DFT results

Compound	Space group	Case	Method	Remark	Result
rock salt GaN with Zn on 16.7% of the cation sites and Nb on 8.33% of the cation sites	-	stress-free, one quasi-random Ga36Zn8Nb4N48 cell	PBEsol	the same calculation in r2SCAN+rVV10 missed its lab check	energy relative to the wurtzite phase 657.9 meV per formula unit
amorphous SiO2 with a monoclinic ZrO2(001) overlayer	-	model's 6 O atoms bonded to two Zr in the monoclinic ZrO2 in a stack	PBEsol on HSE06 geometries	atoms' shifts narrowly missed their lab check; one small model of the interface	mean initial-state O 1s binding-energy shift (relative to the mean line inside the monoclinic ZrO2) -0.57 eV; lowest initial-state O 1s binding-energy shift (relative to the mean line inside the monoclinic ZrO2) -0.72 eV; highest initial-state O 1s binding-energy shift (relative to the mean line inside the monoclinic ZrO2) -0.46 eV
asymmetric 48.9° grain boundary (1 -4 0)/(-10 -2 7) (Σ51) in bcc Mo	-	-	r2SCAN	-	largest-hole radius (distance to nearest atomic nucleus) 2.20 Å
bond scission of adsorbed CNH that gives CN* and H* on ruthenium (0001)	-	-	rev-vdW-DF2	-	N-H bond length in the transition state (breaking bond) 1.40 Å; magnitude of the TS imaginary frequency with the slab atoms held fixed 1129 cm⁻¹; net QTAIM charge on the adsorbate in the transition state -0.65 e; ZPVE correction to the forward barrier height -0.19 eV
gaseous Si(CF3)4	-	name: tetrakis(trifluoromethyl)silane	binary-encounter-Bethe (BEB) theory on Hartree-Fock orbitals with an ωB97M-V threshold	not checked against measurements; its ionization threshold is unsure	maximum of the total ionization cross section σ_ion(E) for electron collisions 18.0 Å²; peak position of the electron-impact ionization cross section 124 eV
polar orthorhombic (Pca21) ZrO2	-	(111) film at -2% biaxial strain, uniform polarization reversal with the polar and spacer layers swapping roles	PBEsol	the same calculation in r2SCAN+rVV10 missed its lab check; real films switch at far lower fields	intrinsic switching field from the maximum slope of the energy path, forward 8.8 MV/cm; backward intrinsic coercive field (maximum-slope estimate from the switching path) 8.8 MV/cm
clean (0001) facet of α-phase Al2O3	-	ordered monolayer of the thiol C8H18S (R-SH → RS* + H*, R = octyl, H* on a surface anion), Γ = 2.56 molecules nm⁻², 1/cell	optB88-vdW on rev-vdW-DF2 geometries	not checked against measurements	ΔE_rxn per molecule (vs uncoated surface + gas, negative if favourable) -2.42 eV
Si(100)-(2×1), with one F on each dimer atom	-	etch step F2(g) → F (on a further Si and a further Si) + F (on its neighbour Si), with the surface's Si-Si parted (the first reaction of F2 near the Ge-Si dimer bond of (*Si)2(*SiF)GeF; Ge in place of the reacting Si atom), 1.18 nm² cell	RPBE//r2SCAN+rVV10	not checked against measurements	pre-reaction adsorption energy, negative for a bound state 0.25 eV; E(product) − E(separated reactants) -4.88 eV
orthorhombic Ti3B4	Immm	r2SCAN-optimized geometry with lattice parameters a < b < c	PBEsol	-	ρ₀λ product along a (constant mean free path approximation) 8.60 ×10⁻¹⁶ Ω m²; ρ₀λ product along b (constant mean free path approximation) 19.0 ×10⁻¹⁶ Ω m²; product of bulk resistivity and electron mean free path for current along c, with constant mean free path 21.1 ×10⁻¹⁶ Ω m²; resistivity times electron mean free path (same λ for all states, from the directional mean of the conductivity) 13.9 ×10⁻¹⁶ Ω m²
reaction CoCp2* + O* → Co(cyclo[CCHCHCHCH])(Cp)* + OH* on Co(0001)	-	-	optB88-vdW//rev-vdW-DF2	the same calculation in rev-vdW-DF2 missed its lab check	activation barrier from reactants adsorbed at infinite separation 0.90 eV
the aqueous equilibrium [Cu(H2O)6]²⁺ + NO2⁻ ⇌ [Cu(NO2)(H2O)5]⁺ + H2O	-	ligand, in any protonation state: nitrite	PBE0-D3(BJ)/SMD//B3LYP-D4 with 12 explicit outer waters	the same calculation in ωB97M-V/SMD missed its lab check; the method's mean absolute error on like measurements is 2.2 log units	log10 of the stability constant at 25 °C 6.2
nickel disilicide (NiSi2)	-	A step (close-packed, with a square microfacet) on the (111) surface, fluorite structure, unreconstructed, full Si-Ni-Si trilayer termination, single-layer step on vicinal (223), terrace width 15.4 Å, second most stable edge in PBEsol at midpoint chemical potentials, lowest-coordinated edge atom 5-fold Si, 1 excess Si per period relative to bulk and terraces, for the 7-fold coordinated Si atom (2.80 Å cutoff)	PBEsol	-	outward relaxation perpendicular to the vicinal surface relative to the bulk-terminated position -0.01 Å; average bond length change relative to bulk -1.3 %